DFT results

We ran HSE06 on r2SCAN geometries on a Ga atom (bonded to 4 O; 2.95 Å from the defect) at interstitial H (charge -1; as a hydroxyl; nearest metals Ga at 2.4 Å, Zn at 2.7 Å, In at 2.7 Å, In at 2.9 Å and Ga at 2.9 Å) in amorphous InGaZnO4 with a low mass density of 4.75 g cm⁻³ (remark: such values missed their lab check; a learned potential made the glass; it may ionize in a larger cell; metals trap two of the electrons, and in HSE06 such forms are almost never as stable as charge +1) and found that its quadrupole interaction constant C_Q of the ⁷¹Ga nucleus is 21.1 MHz.